Simulation summary

formula  symmetry  system  functional  remark  result
the Al vacancy on Al/Zr-terminated L12 Al3Zr(111)  -  ideal cut  r²SCAN + transition-state theory with r²SCAN vibrations  this method missed its lab check on pure metals' adatoms  base-10 logarithm of the defect diffusion coefficient (cm²/s) at 300 °C -12.5; decimal logarithm of the thickness-weighted surface mass diffusivity δD in cm³/s at 100 °C in the stoichiometric crystal -49.4; decimal logarithm of the thickness-weighted surface mass diffusivity δD in cm³/s at 300 °C in the stoichiometric crystal -35.4; decimal logarithm of the thickness-weighted surface mass diffusivity δD in cm³/s at 400 °C in the stoichiometric crystal -31.5
bixbyite In2O3  -  nitrogen–nitrogen defect pair (N(O)–N(O)), charge +3, spin 1/2, about C1 symmetry, nucleus: N with 1 N at 1.18 Å and 2 In at 2.34 to 2.45 Å, part of the defect, 1.18 Å from the atom with the most spin  DD-PBE0 on HSE06 geometries  -  ¹⁴N Fermi contact hyperfine constant 6.62 MHz; ¹⁴N anisotropic hyperfine constant b (A∥ = a + 2b) 23.0 MHz; ¹⁴N NQCC 5.05 MHz; Voronoi atomic spin population ρ 0.409 electrons
clean TiN (100) facet  -  reaction HfCl4 → HfCl3* + Cl* at a full inhibitor layer of butanethiol (bound by BuSH → C4H9S* + ½ H2; 5.6 per nm²), 1.78 nm² of surface per supercell  optB88-vdW//r²SCAN+rVV10  not checked against measurements; from a constrained structure, not a true saddle; the inhibitors move aside, over an unknown barrier; the reference layer relaxed to a lower form; the top may be a constrained point on the way into the layer  apparent barrier (transition state vs. separated reactants) 2.20 eV; barrier height measured from the adsorbed state 2.64 eV; increase in TS energy caused by the inhibitor, relative to the uninhibited surface, each at its best site 4.04 eV
alpha-Al2O3  R-3c  interstitial tantalum atom, Δμi = 0 for all elements, relative to the elemental phases  rev-vdW-DF2 with HSE06 band edges  a lower state may be missing; the guest may have taken a host atom's site; an unsure finite-size correction; not checked against measurements  formation energy with the Fermi level at midgap 8.62 eV; most stable charge state with the Fermi level at midgap 4 e
gas-phase silylation reaction SnCl4 + Si2H6 → Sn(SiH3)Cl3 + SiH3Cl  -  -  ωB97M-V//ωB97X-D3(BJ)  -  ratio of the Eckart tunneling-corrected to the uncorrected rate constant for the highest TS at 100 °C 1; ratio of the Eckart tunneling-corrected to the uncorrected rate constant for the highest TS at 200 °C 1; ratio of the Eckart tunneling-corrected to the uncorrected rate constant for the highest TS at 300 °C 1; ratio of the Eckart tunneling-corrected to the uncorrected rate constant for the highest TS at 400 °C 1
zinc-blende GaAs  F-43m  Si on As's site next to a vacancy of As, charge +2, atom: As with 4 Ga at 2.39 to 2.50 Å, 4.0 Å from the defect  PBEsol ΔSCF on r²SCAN geometries  such values missed their lab check; one k-point can split like atoms by about 0.3 eV  change in arsenic 3d binding energy from its perfect-crystal value 0.57 eV
zirconium nitride ZrN  Fm-3m  titanium substitutional on zirconium  RPBE on r²SCAN geometries  not checked against measurements  dissolution energy of Ti with elemental bulk Ti and Zr as reference states 0.41 eV
a-InGaZnO (In:Ga:Zn = 4:2:3)  -  In atom (bonded to 5 O; to 6 O without the defect; 2.19 Å from the defect) at an O vacancy (charge 0; the missing O was bonded to 3 In and 1 Zn; nearest metals In at 1.9 Å, In at 2.2 Å, Zn at 2.3 Å, In at 2.3 Å and Zn at 3.2 Å)  LAK on r²SCAN geometries  such values missed their lab check, which had only other elements; a learned potential made the glass; it may ionize in a larger cell  indium-115 quadrupolar coupling C_Q 271 MHz
porous organosilicate glass (SiCOH) with two methyl groups to three Si (modelled as Si27C18O45H54)  -  one Kr atom, at one cell's lowest site, centred 3.13 Å from the nearest atom of the undisturbed glass, closest contact Kr to H 3.15 Å  rev-vdW-DF2 on r²SCAN+rVV10 geometries  not checked against measurements; the glass is a bond-switching model  dissolution energy (referenced to the free gas, negative if favorable) -0.20 eV
one Ni atom filling a single Ta vacancy 0.8 Å beneath the Si-terminated (10-12) facet of TaSi2  -  -  r²SCAN+rVV10 on rescaled rev-vdW-DF2 geometries  the same calculation in rev-vdW-DF2 missed its lab check on pure metals  formation energy of substitutional Ni with respect to elemental solid Ta and ferromagnetic bulk Ni 0.94 eV; segregation energy relative to the equivalent site 4.2 Å below the surface (negative if this site is favored) -1.73 eV
the aqueous cleavage of the Si-Si bond of Si(SiH3)2(OH)-SiH3 (a cluster model of silicon) by water  -  3 further explicit waters, in pure water, associative path  ωB97M-V/SMD//B3LYP-D4  this method missed its lab check  gas-phase electronic component of the free-energy barrier at 25 °C 128.2 kJ mol⁻¹; implicit solvation term in ΔG‡ (25 °C) -66.3 kJ mol⁻¹; ZPE correction to the activation free energy at 25 °C -0.5 kJ mol⁻¹; finite-temperature enthalpy correction to the Gibbs free energy barrier (without ZPVE) at 25 °C -0.8 kJ mol⁻¹; −TΔS contribution to ΔG‡ at 25 °C 44.6 kJ mol⁻¹
clean monoclinic ZrO2(-111) surface  -  ligand transfer O* + Hacac → O-H* + acac*, which hands acac to a top Zr atom (originally bonded to 6 O), periodic surface cell, 1.33 nm² in area  r²SCAN+rVV10  not checked against measurements; no saddle was found; the barrier from the intact adsorbed state is unknown  activation energy from the initial state 0.00 eV
the gas-phase ion-pair formation e⁻ + RuCp(allyl) → Ru(allyl)⁺ + Cp⁻ + e⁻  -  -  r²SCAN-D4//ωB97X-D3(BJ)  not checked against measurements  thermochemical threshold Eth(0 K) 9.15 eV
silicon dangling bond with two Si neighbors and one O neighbor, near the interface between Si(001) and SiO2  -  d_int = 1.3 Å (in Si, from interface #1)  r2SCAN  one site in one model; the same calculation in HSE06 failed its lab check  effective correlation energy U for defect charge q = 0 0.97 eV
interstitial Cu in amorphous TaB2  -  initially placed in the largest voids and relaxed, averaged over sites  r2SCAN  this method missed its lab check; a learned potential made the glass; other atoms move most in some hops; single hops understate the barrier to diffusion  min Em (single hop) 1.78 eV; E_sol at the TS of the minimum-barrier hop (vs. bulk Cu) 2.41 eV
Cl at an interstitial site in amorphous In-Ga-Zn oxide (In:Ga:Zn = 3:1:1 at. ratio)  -  charge -1, as a chloride ion, with Cl bonded to In at 2.67 Å, In at 2.85 Å, In at 2.90 Å  r2SCAN  a learned potential made the glass  maximum harmonic wavenumber ν̃_max of the defect atoms, host held fixed 220 cm-1; Bader charge q_Bader of that Cl -0.69 e